Computed values

According to ωB97X-D3(BJ), the transition state of the gas-phase ligand exchange WH2Cp2 + TiCl4 → WHCp2Cl + TiHCl3 (singlet path) has an abs(ν_imag) of 252 cm⁻¹, a W–Ti bond length (additional bond between the reactants) of 3.51 Å, a Mayer bond order (MBO) of the additional W–Ti bond linking the reactants of 0.17 and a Hirshfeld charge of the first reactant fragment of 0.53 e.
At the r2SCAN level, an extra Ga atom in amorphous Zn2SiO4 (charge +3, mean over cells' lowest sites) (remark: a learned potential made the glass) shows an atoms-in-molecules (AIM) charge on Ga of 1.99 e and a total magnetic moment of 0.0 Bohr magnetons.
At the transition-state theory on RPBE//r²SCAN+rVV10 level, the reaction H2O(g) + C2H5* → OH* + C2H6(g) (exchange with a surface group; the molecule's H atom bonds to the surface group's C atom, and the rest of the molecule stays on the surface) at a surface Ga atom on otherwise H-terminated GaN(0001) (H on three top atoms in four, a neighbouring Ga bears H, 1.05 nm² cell) (remark: not checked against measurements) shows a base-10 logarithm of the per-site rate (s⁻¹, per free site) of barrier crossing from the gas at 1 Torr and 700 °C of 1.7, a base-10 logarithm of the per-site rate (s⁻¹, per free site) of barrier crossing from the gas at 1 Torr and 900 °C of 1.9, a base-10 logarithm of the per-site rate (s⁻¹, per free site) of barrier crossing from the gas at 1 Torr and 1100 °C of 2.0, a log10 of the rate coefficient in s⁻¹ for crossing the barrier out of the adsorbed state at 700 °C of 8.8, a log10 of the rate coefficient in s⁻¹ for crossing the barrier out of the adsorbed state at 900 °C of 9.5 and a log10 of the rate coefficient in s⁻¹ for crossing the barrier out of the adsorbed state at 1100 °C of 9.9.
According to r²SCAN+rVV10, CF2 on fluorinated r-GeO2(110) with terminal and bridging F densities of 5.6 and 5.6 nm⁻² (coverage 0.93 per nm², intact) (remark: at best metastable, as a reacted form is lower in r2SCAN+rVV10) has a shortest nonbonded distance from C of the adsorbed species to F of the substrate surface of 2.75 Å and a largest Δd(C-F) on adsorption of -0.009 Å.